We ran LAK on r²SCAN geometries on an H atom (of a hydroxyl; nearest O at 0.979 and 1.81 Å; its O has Zn at 1.95 Å (which has 4 O), In at 2.11 Å (6 O), In at 2.41 Å (6 O)) at interstitial H (charge +1; as a hydroxyl; nearest metals Zn at 2.3 Å, Zn at 2.5 Å, In at 2.5 Å, In at 2.6 Å and In at 2.8 Å) in amorphous InGaZnO4 (remark: such values missed their lab check, which had only other elements; a learned potential made the glass) and found that its ²H C_Q is 0.245 MHz and its ηQ is 0.02.